First-principles data

## MgZrN2 (space group I41/amd), -3% biaxial strain in the (001) plane, other dimensions held
PBEsol results
ΔE vs. the undeformed cell: 38.46 meV atom⁻¹
⟨σ$_{∥}$⟩ (tension positive): -19.65 GPa

## SSeSi (space group Ima2), biaxially strained by +1% in the (010) plane
r2SCAN+D3(BJ) results
ΔE vs. the undeformed cell: 0.891 meV atom⁻¹
⟨σ$_{∥}$⟩ (tension positive): 0.541 GPa

## AsI$_{6}$Li$_{2}$Tl (space group R$\bar{3}$), under uniaxial strain of -1% in the [0001] direction
MACE-MPA-0 (machine-learned potential) results
ΔE vs. the undeformed cell: 0.148 meV atom⁻¹
uniaxial normal stress (compression negative): -0.119 GPa

## Br$_{6}$Li$_{2}$RbSb (space group R$\bar{3}$), biaxially strained by -0.8% in the (0001) plane
MS2 results
ΔE vs. the undeformed cell: 0.527 meV atom⁻¹
⟨σ$_{∥}$⟩ (tension positive): -0.285 GPa

## Br$_{6}$IrLiRb$_{2}$ (space group P$\bar{3}$m1), biaxially strained by +2.4% in the (11$\bar{2}$0) plane
r2SCAN results
ΔE vs. the undeformed cell: 2.758 meV atom⁻¹
⟨σ$_{∥}$⟩ (tension positive): 0.568 GPa

## ordered Cd$_{0.25}$Zn$_{0.25}$Hg$_{0.5}$S$_{0.25}$Te$_{0.75}$ (space group Amm2), biaxially strained by -1.6% in the (001) plane
r2SCAN results
ΔE vs. the undeformed cell: 2.392 meV atom⁻¹
⟨σ$_{∥}$⟩ (tension positive): -0.779 GPa

## Lu$_{2}$O$_{7}$Ti$_{2}$ (space group C2/m), under uniaxial strain of -3% in the [001] direction
PET-OMat-S (machine-learned potential) results
ΔE vs. the undeformed cell: 5.038 meV atom⁻¹
uniaxial normal stress (compression negative): -3.630 GPa

## O$_{7}$Sr$_{2}$Ta$_{2}$ (space group Cmcm), [100], [001] shear strain component = +1.12%
SevenNet-l3i5+D3(BJ) (machine-learned potential) results
ΔE vs. the undeformed cell: 0.507 meV atom⁻¹
τ$_{shear}$: 1.024 GPa